DFT results

We ran PBEsol on NiCu4 in R-3m (-1.2% uniaxial strain along [0001]) (remark: doubtful) and found that its applied uniaxial stress (σ > 0 for tension) is -3.241 GPa.
We ran PBE on CsB2C6 in Amm2 (+0.8% uniaxial strain along [010]) and found that its applied uniaxial stress (σ > 0 for tension) is 2.113 GPa.
When LaYAl$_2$O$_6$ in R32 (under uniaxial strain of +2.4% in the [11$\bar{2}$0] direction) is calculated with r2SCAN, the applied uniaxial stress (σ > 0 for tension) is 7.394 GPa.
We ran PBE on β-Si$_3$N$_4$ in P6$_3$/m (+4.5% strain along the [11$\bar{2}$0] axis, no transverse cell relaxation) and found that its applied uniaxial stress (σ > 0 for tension) is 17.29 GPa.